Within DFT (r2SCAN), an O atom (bonded to 2 In and 1 Zn; to 2 In and 2 Zn without the defect; 2.99 Å from the defect) at an O vacancy holding one H (charge +1; as H on metal; the missing O was bonded to 1 In, 1 Ga and 2 Zn; nearest metals Zn at 1.6 Å, In at 2.2 Å, Zn at 2.6 Å, Ga at 3.1 Å and In at 3.4 Å) in amorphous InGaZnO₄ generated with a cooling rate of 270 K/ps (remark: such values missed their lab check; a learned potential made the glass; includes a lasting rearrangement of the glass) is found to have a ¹⁷O quadrupole coupling constant (C_Q) of 4.28 MHz and an asymmetry parameter of the nuclear quadrupole interaction of 0.87.

Within HSE06-D3(BJ)//r²SCAN+rVV10, the reaction O-Sn(NMe2)3* + OH → O-Sn(NMe2)2(OH)* + NMe2 (ligand's substitution by a radical; following O-H* + Sn(NMe2)4 → O-Sn(NMe2)3* + HNMe2; the grafted Sn is bonded to one O of the surface) on α-cristobalite SiO₂(101) surface with a single-silanol density of 4.9 nm⁻² (1.63 nm² slab cell) (remark: not checked against measurements) is found to have an energy of the separated products relative to the separated reactants of -1.22 eV, an energy of reaction from isolated reactants to isolated products, at the best site identified of -1.30 eV, an energy of reaction from isolated reactants to adsorbed products, before any product desorbs of -1.89 eV and a ΔE_des of the gaseous product of 0.67 eV.

The etch step (*Si)Si(OH)3 + HCl(g) → *SiH + SiCl(OH)3(g) (HCl breaking the last Si-Si back bond) on Si(111):H (1 H per top Si) (periodic slab with a lateral area of 1.15 nm²) was studied in transition-state theory on r²SCAN+rVV10 (remark: this method missed its lab check on barriers), where its log10 of the forward rate per vacant site (s⁻¹) from the gas at a reactant partial pressure of 1 Torr and 25 °C equals -12.4, its log10 of the forward rate per vacant site (s⁻¹) from the gas at a reactant partial pressure of 1 Torr and 250 °C equals -6.4, its log10 of the forward rate per vacant site (s⁻¹) from the gas at a reactant partial pressure of 1 Torr and 600 °C equals -3.1, its log₁₀ of the surface reaction rate constant k (s⁻¹) from the adsorbed state at 25 °C equals -8.9, its log₁₀ of the surface reaction rate constant k (s⁻¹) from the adsorbed state at 250 °C equals -0.3 and its log₁₀ of the surface reaction rate constant k (s⁻¹) from the adsorbed state at 600 °C equals 4.3.

As on Hf's site in monoclinic HfO2 (P21/c) (net spin 1 μB at charge -4 and 0 μB at charge -5) was studied in hybrid DFT (HSE06) (remark: it has rearranged away from the named sites; one charge is never the lowest (negative U); such barriers missed their lab check, and real ones can be far lower), where its classical activation energy for electron capture at charge -4, from the CC diagram equals 0.02 eV and its ΔEb for e⁻ capture (Marcus), initial charge state -4 equals 0.02 eV.

the reaction Ru(chd)* + O* → Ru* + cyclo[CH(O)CH2CH2CHCHCH]* on Ru(10-15) (chd: 1,3-cyclohexadiene) was studied in RPBE//rev-vdW-DF2 (remark: the barrier may be too low, as DFT didn't follow the whole path; the barrier may be far too high, as the path may not begin at the reactant's lowest pose; only an estimate, as no saddle converged; the top lies below the separated reactants or products), where its transition-state energy relative to the separately adsorbed reactants equals 1.52 eV.